With PET-MAD-S 1.6 (machine-learned potential), we obtain for ScAlN2 (space group P3m1) (on the lattice of GaAlN2) a lowest optical phonon at the zone centre (negative if imaginary) of 73.43 cm⁻¹.